Computed values

We ran DFT-PBE on a sheet of TaRhTe₄ and found that its formation enthalpy is -0.4 eV/atom. When GeSiO₄ (Pmmm) is calculated with DFT (LDA) (remark: doubtful: it includes the strain energy of another functional's geometry), the formation enthalpy is -2.5 eV/atom. We ran optB88-vdW on a sheet of 2H-tin(IV) sulfide (P3̄m1) (1L nanosheet) (remark: doubtful: it includes the strain energy of another functional's geometry) and found that its formation enthalpy is -0.4 eV/atom. When tungsten dibromide dioxide (WO₂Br₂) (Pmma) is calculated with DFT (LDA) (remark: doubtful: it includes the strain energy of another functional's geometry), the formation enthalpy is -1.8 eV/atom. In the lab, WO2Br2 (phase not stated) shows a formation enthalpy of -710.4 kJ/mol (single crystal). When Sn₂GeSi (P3m1) is calculated with DFT-PBEsol, the formation enthalpy is 0.1 eV/atom. When YBiAlGaO₆ (R3) is calculated with MACE-MPA-0 (machine-learned potential), the formation enthalpy is -2.5 eV/atom. We ran DFT-PBE on Zr₂SnGeO₈ (I4̄2m) and found that its formation enthalpy is -2.5 eV/atom. We ran DFT-PBEsol on Al₆AsP₂Sb₃ (P31m) and found that its formation enthalpy is -0.2 eV/atom. When Zr₂N₂O (Cm) is calculated with DFT-r2SCAN (remark: doubtful: it includes the strain energy of another functional's geometry), the formation enthalpy is -2.4 eV/atom. We ran MACE-MPA-0 (machine-learned potential) on CaPbHfTiO₆ (Pm) and found that its formation enthalpy is -3.0 eV/atom. When a sheet of 6R-lead(II) iodide (1L nanosheet) is calculated with PBE+D3(BJ), the formation enthalpy is -0.9 eV/atom. When monoclinic digallium triselenide is calculated with DFT-PBE, the formation enthalpy is -0.6 eV/atom. In experiments on Ga2Se3 (cubic, F-43m), the formation enthalpy is -408.8 kJ/mol (298 K). When Ni₂GeSi (Pmm2) is calculated with SevenNet-l3i5 (machine-learned potential), the formation enthalpy is -0.3 eV/atom. When a sheet of Ta₂Nb₂SSe₇ (Cm) (1L nanosheet) is calculated with PBE+D3(BJ), the formation enthalpy is -0.7 eV/atom. When MnZnSe2 (P-3m1) is calculated with DFT-PBEsol, the formation enthalpy is -0.3 eV/atom. We ran DFT-PBE on YSc₂Al₂N₅ (R3m) and found that its formation enthalpy is -1.5 eV/atom. We ran DFT-r2SCAN on orthorhombic zinc silicon nitride (Pna2₁) and found that its formation enthalpy is -1.0 eV/atom. When HgCdTe₂ (I4̄2d) is calculated with DFT-r2SCAN (remark: doubtful: it includes the strain energy of another functional's geometry), the formation enthalpy is -0.4 eV/atom. When Li₂BiNbO₆ (R3̄) is calculated with DFT (LDA), the formation enthalpy is -2.2 eV/atom. We ran DFT-r2SCAN on Ta5As4 (I4/m) (remark: doubtful: it includes the strain energy of another functional's geometry) and found that its formation enthalpy is -0.6 eV/atom. We ran DFT-PBEsol on β-Zn2V2O7 (C2/m) and found that its formation enthalpy is -2.1 eV/atom. We ran DFT-PBE on Mn₃Sn (P6₃/mmc) and found that its formation enthalpy is 0.1 eV/atom. We ran DFT-PBEsol on Sn₁₂Si₇Ge (Pm) and found that its formation enthalpy is 0.1 eV/atom. We ran rev-vdW-DF2 on In₃Se₂S (Cm) and found that its formation enthalpy is -0.5 eV/atom. We ran vdW-DF-C09 on BaTl₂ (P6₃/mmc) and found that its formation enthalpy is -0.5 eV/atom. We ran PET-OMat-S (machine-learned potential) on InGa₂Al₃As₆ (Cm) and found that its formation enthalpy is -0.4 eV/atom. When AuAg (R3̄m) is calculated with PET-OMAD-S (machine-learned potential), the formation enthalpy is 0.0 eV/atom. Experiment gives Ag0.5Au0.5 (alloy, Fm-3m) a formation enthalpy of -0.95 kcal/mol (solid solution). When Co₃Ag (Pmmn) is calculated with DFT-PBEsol, the formation enthalpy is 0.3 eV/atom. When LuScGeSiO₇ (P1) is calculated with DFT-PBEsol, the formation enthalpy is -3.0 eV/atom. When In₂Ga₃BN₆ (P6̄) is calculated with r²SCAN+rVV10 (remark: doubtful: it includes the strain energy of another functional's geometry), the formation enthalpy is -0.1 eV/atom. We ran vdW-DF-C09 on VOClBr (Imm2) and found that its formation enthalpy is -1.9 eV/atom. When Zn₂GeP₂Cl₂ (C2) is calculated with revPBE+D3(BJ), the formation enthalpy is -0.3 eV/atom.